First-principles data

Task: estimate the SevenNet-l3i5 (machine-learned potential) result for monoclinic Y4SbTe3S (Cm).
Answer: formation energy from the elements -1.49 eV/atom